{"formula": "bare Ge(100), with buckled dimers (p(2×2))", "case": "surface Ge atom (bonded to 3 Ge, and to In of the adsorbate; 0.3 Å below the adsorbate-free surface's top heavy atom; one of 2 alike) beside the adsorbed product of the step InMe2* → InMe* + Me* (earlier: InMe3 dissociates at its bond to Me), coverage 0.78 per nm²", "xc": "r²SCAN+rVV10", "remark": "the product may have lower forms", "d_min(Ge–Ge) [angstrom]": 2.49, "maximum Ge–Ge bond length [angstrom]": 2.52, "d(Ge–In_ads) [angstrom]": 2.69}